## ferroelectric Pca2_1 ZrO2(001) film sandwiched between C-terminated TaC(111) electrodes under short-circuit conditions, 8 cation planes thick, rock-salt TaC strained to fit the film, abrupt single-domain model, polarization counted from cubic fluorite, at the interface that the polarization points away from
r2SCAN+rVV10 results
remark: not checked against measurements; an electrode reconstructed
areal density of Zr(film)–C(electrode) contacts: 7.5 per nm²
shortest contact distance between film Zr and electrode C atoms: 2.18 Å
average Zr(film)–C(electrode) contact distance: 2.42 Å
areal density of Zr(film)–Ta(electrode) contacts: 15.0 per nm²
shortest contact distance between film Zr and electrode Ta atoms: 3.39 Å
average Zr(film)–Ta(electrode) contact distance: 3.84 Å